SrSnSe2 in Cm, monoclinic
functional: DFT (PBEsol)
formation enthalpy: -1.26 eV per atom